DFT results

Formula & Symmetry & Case & Method & Remark & Result \\
\hline
Al$_3$Sc & No. 221 & P randomly substituted for Al, 12.0 defects per 100 lattice sites, i.e. 16% of the Al sublattice & LDA on PBEsol geometries & - & N(E$_F$) 0.40 states/(eV atom) \\
a-Ru$_{72}$Al$_{18}$O$_{10}$ & - & from a melt-quench simulation & r²SCAN on PBEsol geometries & its elements have begun to separate, so it may depend on the cell's size; a learned potential made the glass & electronic density of states at the Fermi energy 0.77 states/(eV atom) \\
Ta2Si & I4/mcm & free-standing 1.17 nm thick (101) film, 18 atomic layers, both faces Ta-terminated and cut 0.34 Å above the next Si layer & PBEsol on rescaled r²SCAN geometries & - & N(E$_F$) 0.754 states/(eV atom) \\
Ta & No. 229 & Br randomly substituted for Ta, c = 6.0/100 per lattice site & PBEsol & - & N(E$_F$) 1.1 states/(eV atom) \\
Al3Hf & I4/mmm & free-standing 1.49 nm diameter [100] nanowire, D022 structure, 40 atoms per repeat, as Al30Hf10 & r²SCAN & partly reconstructed from the ideal cut; magnetic here, unlike the bulk, perhaps spuriously; functionals differ widely on its moments & N(E$_F$) 0.530 states/(eV atom) \\
RuSi & Pm-3m & free-standing 2.27 nm thick (110) film, 11 atomic layers & PBEsol + non-self-consistent spin-orbit coupling on rescaled r²SCAN geometries & - & N(E$_F$) 0.220 states/(eV atom) \\
Rh & No. 225 & free-standing (100) slab, 1.14 nm thick,, slab of 6 atomic layers, ordered Cl adlayer (6.9 atoms/nm²) on the top surface & RPBE on rescaled r²SCAN geometries & functionals differ widely on its moments & Fermi-level DOS normalized per conductor atom 1.66 states/(eV atom) \\
a-Co$_2$Si & - & melt-and-quench model, FM starting guess for the moments & r²SCAN on PBEsol geometries & this functional tends to overestimate metals' moments; a learned potential made the glass & electronic density of states at the Fermi energy 0.63 states/(eV atom); energy above the Pnma crystal 0.160 eV/atom \\
TiAl & No. 123 & free-standing (111) slab, 1.39 nm thick,, 6-atomic-layer film, indexed in the four-atom cell setting & r²SCAN & a lower magnetic state may have been missed; magnetic here, unlike the bulk, perhaps spuriously & N(E$_F$) 0.583 states/(eV atom) \\
Al & No. 225 & Co randomly substituted for Al, concentration of 2.9 per 100 lattice sites, magnetic moments initialized parallel & LDA on PBEsol geometries & - & N(E$_F$) 0.40 states/(eV atom) \\
Cu$_2$Al$_3$ & No. 164 & free-standing (10$\bar{1}$0) slab, 0.78 nm thick,, atomic layers: 7, termination: Al on both faces & r²SCAN & - & N(E$_F$) 0.381 states/(eV atom) \\
W & No. 229 & Cl randomly substituted for W, c = 3.0/100 per lattice site & r²SCAN on PBEsol geometries & - & N(E$_F$) 0.39 states/(eV atom) \\